DFT results

Calculations on AsO<sub>6</sub>PSc<sub>2</sub> [R3m] with r²SCAN+D3(BJ) yield a static dielectric constant ε<sub>0</sub> of 9.0.